Simulation summary

SnGeBi4Te8 [Cm, no. 8] / HSE06@PBE (remark: doubtful: the step to a band edge, which was taken from another method's bands, may not hold here) / calculated bandgap energy 0.2 eV
Mg4SnSiO8 [F-43m, no. 216] / vdW-DF-cx (remark: doubtful) / hole effective mass (harmonic mean over directions) 3.528 mₑ
yttrium nickel borocarbide(100) slab [I4/mmm, no. 139], thickness t = 5.3 Å / GGA-PBE / workfunction 4.1 eV
CaCo2Ge2 [I4/mmm], (101) surface, 3.7 Å film / optB86b-vdW / density of states within about 0.2 eV of the Fermi energy 1.008 states/eV per atom
BaTaO3 [Pm-3m] / SevenNet-0 (machine-learned potential) / volume 14 Å^3/atom
TiCu [Pnma] / r²SCAN / density of states within about 0.2 eV of the Fermi energy 1.204 states/eV per atom
3C-SiC [F-43m], (110) surface, 6.2 Å film, hydrogen-capped / PBE+D3 / E_vac − E_VBM 5.2 eV
W [Im-3m] / BLYP / density of states within about 0.4 eV of the Fermi energy 0.487 states/eV per atom
Ga5AsSb4 [Imm2] / SevenNet-0 (machine-learned potential) / frequency of the lowest Γ-point optical mode (negative values denote imaginary frequencies) 43.68 cm⁻¹
ordered W0.75Mo0.25O3 [P4, no. 75] / GGA-PBEsol / calculated widest gap in the density of states around EF 0.660 eV / calculated E_gap (HOMO-LUMO) 0.660 eV
Al3In2GaSe6, 2D slab / PBE0@PBE (remark: doubtful) / E_vac − E_VBM 6.5 eV
W3MoSe4Te4 [Cm, no. 8], Se_i^×, 24-atom supercell / PBE+D3(BJ) / displacement d_max of the most displaced host atom 0.362 Å